Calculated properties

TlOBr (Pmmn), cell parameters taken from TlOCl
functional: r²SCAN
calculated band gap: 0.97 eV

C4H8N2O2Se (P-1), 1.5 GPa
functional: r²SCAN+D3(BJ)
calculated band gap: 2.42 eV

C16H2Br2F10N4 (P-1), 6 GPa
functional: HSE06+D3
calculated band gap: 2.38 eV

Sc4P2SbAsO16 (Immm), under uniaxial strain of +2.4% in the [010] direction
functional: HSE06
calculated band gap: 2.82 eV